DFT results

| Crystal | Symmetry | Theory | Result |
|---|---|---|---|
| NaC4N3 (NaTCM) | No. 167 | DFT-r2SCAN | ε∞ 2.66; frequency of the lowest Γ-point optical mode 91 cm^-1; wavenumber of the highest vibrational mode at the Brillouin zone center with TO–LO splitting 2283 cm^-1 |
| Cs2Ni3S4 | Fmmm | DFT-r2SCAN | ε∞ 6.10; lowest optic-mode frequency ω_opt,min 57 cm^-1; wavenumber of the highest vibrational mode at the Brillouin zone center with TO–LO splitting 375 cm^-1; highest principal index of refraction 2.68; ⟨Z*⟩(Ni) 0.08 e |
| Nb2O5 | I-4 | DFT-r2SCAN | ε∞ 5.25; lowest optic-mode frequency ω_opt,min -118 cm^-1; wavenumber of the highest vibrational mode at the Brillouin zone center with TO–LO splitting 989 cm^-1; highest principal index of refraction 2.29; maximum principal value of the niobium Born effective charge tensor 11.05 e |
| RbTaB2O6 | Cm | DFT-r2SCAN | ε∞ 3.09; frequency of the lowest Γ-point optical mode 38 cm^-1; wavenumber of the highest vibrational mode at the Brillouin zone center with TO–LO splitting 1515 cm^-1; mean polar phonon frequency 87 cm^-1 |
| Al2MgTe4 | No. 121 | DFT-r2SCAN | ε∞ 6.39 |
| O6PaPoY | No. 63 | DFT-r2SCAN | ε∞ 5.79; frequency of the lowest Γ-point optical mode 53 cm^-1; wavenumber of the highest vibrational mode at the Brillouin zone center with TO–LO splitting 650 cm^-1 |
| KTaF6 (potassium hexafluorotantalate(V)) | No. 132 | DFT-r2SCAN | ε∞ 2.03 |
| VO2F (vanadium dioxide fluoride) | No. 33 | DFT-r2SCAN | ε∞ 5.11 |